Calculated properties

AcTaO4 in Cmc21, temperature: 300
functional: GGA-PBEsol
four-phonon scattering fraction for heat-carrying phonons at 300 K (BTE, PBEsol): 10 %
phonon mean free path at 50% cumulative lattice thermal conductivity at 300 K (BTE, PBEsol): 6.1 nm

NaCuO2 in Pnma, temperature: 300
functional: GGA-PBEsol
four-phonon scattering fraction for heat-carrying phonons at 300 K (BTE, PBEsol): 14 %
phonon mean free path at 50% cumulative lattice thermal conductivity at 300 K (BTE, PBEsol): 12.3 nm

SrTh2N2F4 in I4/mmm, temperature: 300
functional: GGA-PBEsol
four-phonon scattering fraction for heat-carrying phonons at 300 K (BTE, PBEsol): 8 %
phonon mean free path at 50% cumulative lattice thermal conductivity at 300 K (BTE, PBEsol): 17.6 nm

Ba3WO3N2 in I4cm, temperature: 300
functional: GGA-PBEsol
four-phonon scattering fraction for heat-carrying phonons at 300 K (BTE, PBEsol): 22 %
phonon mean free path at 50% cumulative lattice thermal conductivity at 300 K (BTE, PBEsol): 7.0 nm

Li2TeO4 in C2/m, temperature: 300
functional: GGA-PBEsol
four-phonon scattering fraction for heat-carrying phonons at 300 K (BTE, PBEsol): 7 %
phonon mean free path at 50% cumulative lattice thermal conductivity at 300 K (BTE, PBEsol): 86.4 nm

CeThRh2Sb2 in P-4m2, temperature: 300
functional: GGA-PBEsol
four-phonon scattering fraction for heat-carrying phonons at 300 K (BTE, PBEsol): 12 %
phonon mean free path at 50% cumulative lattice thermal conductivity at 300 K (BTE, PBEsol): 9.2 nm